According to r²SCAN, La2TaNb3Ru6 (I4mm) (remark: doubtful: the cell and its end members may not have kept one structure) has a ΔH_mix relative to LaNb2Ru3 (P4/mmm) and LaTa2Ru3 (P4/mmm) of -1.282 meV/atom.